r2SCAN+rVV10 predicts that V(110) on LiTaO3(11−20) (lithium niobate structure) (remark: this method failed a lab check: a work of adhesion's change between two substrates) has a work of separation of 2.77 J/m², a work of adhesion (at most twice the metal's surface energy) of 2.77 J/m² and a contact angle of 93.0 degrees.